Computed values

crystal & symmetry & case & theory & remark & result \\
\hline
Sr2As5P & Cm & - & DFT (PBEsol) & - & formation energy -0.61 eV atom⁻¹ \\
trigonal Ag$_7$Cu$_2$(10$\bar{1}$0) slab & #164 & 9.8 Å film & HISS & - & electronic density of states near the Fermi level (within about 0.2 eV) 0.236 states/eV per atom \\
tetragonal Ru$_4$Al$_3$B$_2$ & #123 & Ga substitutional on Al (next to 2 Al, 4 B and 8 Ru), 1 in 12 & hybrid DFT (HSE06) & - & substitutional energy 1.39 eV \\
ScTi3As2 & I4mm & neutral Sc vacancy, 30-atom cell, from the pure elements & OFR2 & doubtful: it includes the strain energy of another functional's geometry & defect formation enthalpy ΔH$_f$ 3.45 eV \\
monoclinic RhBr$_3$ (rhodium(III) bromide) & #12 & - & HSE06+D3 & - & volume per atom 26.8 A^3/atom \\
SrRh$_2$Zn & - & (11-20) film, about 11 Å thick (on the ordered crystal's own axes), with Co for the outermost Rh & hybrid DFT (HSE06) & - & theoretical electronic band gap 0.00 eV \\
monoclinic Pb$_2$Sn$_4$S$_3$Se$_3$(110) slab & #10 & 3.6 Å film & PET-OMat-S (machine-learned potential) & - & surface energy σ 0.34 J m-2 \\
Hf6N5 & C2/m & (110) surface, 4.6 Å film & DFT (PBEsol) & - & electronic density of states near the Fermi level (within about 0.2 eV) 0.619 states/eV per atom \\